Computed values

w-aluminum nitride, Ga(Al)–V(N) complex, charge 0, spin 1/2, about C1 symmetry, nucleus: N with 4 Al at 1.88 to 1.90 Å, 4.79 Å from the atom with the most spin | PBEsol on HSE06 geometries | isotropic ¹⁴N hyperfine coupling a: 16.0 MHz | axial ¹⁴N hyperfine coupling b (A∥ = a + 2b): 1.69 MHz | quadrupole coupling eQVzz/h of ¹⁴N: -0.12 MHz | net spin on the atom (in its Voronoi cell): 0.041 electrons